Simulation summary

At the DFT-LDA level, Ga-doped wurtzite ZnO with Ga on 12.5% of cation sites and charge-compensating vacancies on 6.25% of cation sites (unstressed, disorder represented by a single Zn$_{39}$Ga$_6$O$_{48}$ quasirandom cell) (remark: the same calculation in r2SCAN+rVV10 missed its lab check) shows a high-frequency dielectric constant perpendicular to the c axis of 4.65 and an ε$_∞$,∥ of 4.72.